Calculated properties

With transition-state theory on rev-vdW-DF2//r2SCAN+rVV10, we obtain for the etch step (*Ge)(*Si)GeCl2 + HCl(g) → (*Ge)GeCl3 + *SiH (HCl breaking the Ge-Si back bond; once the site has reacted with 1 HCl) on dimerized Si0.5Ge0.5(100)-(2×1) with all dimer atoms singly capped by chlorine (reacting Ge with initial Ge–Cl 2.17, 2.18 Å, Ge–Si 2.41 Å and Ge–Ge 2.45 Å, 2.41 Å bond cleaved, 1.22 nm² supercell) (remark: r2SCAN+rVV10 missed its lab check on barriers; a lower path may exist; includes the strain of a crowded layer; one random arrangement of the alloy) a log10 of the rate of crossing the barrier in s⁻¹ (from the gas at 1 Torr, per free site, 25 °C) of -20.1, a log10 of the rate of crossing the barrier in s⁻¹ (from the gas at 1 Torr, per free site, 250 °C) of -10.4, a log10 of the rate of crossing the barrier in s⁻¹ (from the gas at 1 Torr, per free site, 600 °C) of -5.1, a log10 of the rate constant of crossing the barrier in s⁻¹ (from the adsorbed state, 25 °C) of -13.9 and a log10 of the rate constant of crossing the barrier in s⁻¹ (from the adsorbed state, 250 °C) of -3.1.

With transition-state theory on HSE06-D3(BJ)//r2SCAN+rVV10 with a ωB97M-V cluster correction, we obtain for the reaction Ge-O-H* + GaMe3 → Ge-O-GaMe2* + CH4 (next cycle's ligand exchange; following O-H* + GeCl4 → O-GeCl3* + HCl and then O-GeCl3* + H2O → O-GeCl2(OH)* + HCl and then O-GeCl2(OH)* + H2O → O-GeCl(OH)2* + HCl and then O-GeCl(OH)2* + H2O → O-Ge(OH)3* + HCl; the grafted Ge is bonded to one O of the surface) on α-cristobalite SiO2(101) with a single-silanol density of 4.9 nm⁻² (simulation box cross-sectional area: 1.63 nm2) (remark: r2SCAN+rVV10 missed its lab check on barriers) a log10 of the rate of crossing the barrier in s⁻¹ (from the gas at 1 Torr, per free site, 100 °C) of -0.4, a log10 of the rate of crossing the barrier in s⁻¹ (from the gas at 1 Torr, per free site, 200 °C) of -0.4, a log10 of the rate of crossing the barrier in s⁻¹ (from the gas at 1 Torr, per free site, 300 °C) of -0.3, a log10 of the rate of crossing the barrier in s⁻¹ (from the gas at 1 Torr, per free site, 400 °C) of -0.2, a log10 of the rate constant of crossing the barrier in s⁻¹ (from the adsorbed state, 100 °C) of 1.5 and a log10 of the rate constant of crossing the barrier in s⁻¹ (from the adsorbed state, 200 °C) of 3.8.